Simulation summary

Formula; Symmetry; Case; Method; Cohesive energy [eV/atom]; lab value
rhombohedral ordered Mg₀.₅Cd₀.₅Se₀.₅Te₀.₅; R3m; -; AFQMC; 2.877; -
hexagonal AsBrTe; P6₃mc; -; AFQMC; 2.504; -
tetragonal AgGaSe₂; P4̄m2; -; AFQMC; 3.260; AgGaSe2 (I-42d): cohesive energy = 3.651 eV per atom (mass spectrometry)
CuPN2; I-42d; -; AFQMC; 4.496; -
zinc-blende AlP; F4̄3m; -; AFQMC; 4.304; cohesive energy = 193 kcal/mol (four-coordinate structure)
tetragonal BNaO₂; I4̄2d; -; AFQMC; 5.564; -
triclinic F₂OS; P1; -; AFQMC; 3.400; -
monoclinic CsHS; P2₁/m; -; AFQMC; 2.995; -
orthorhombic Al₂STe₂; Imm2; -; AFQMC; 3.772; -
Mg3BN3; P4/mmm; started as Pmmm; AFQMC; 4.568; -
SrCa2NSb; P4/mmm; -; AFQMC; 3.735; -
orthorhombic ordered SnS₀.₅Te₀.₅; Pmn2₁; -; AFQMC; 3.444; -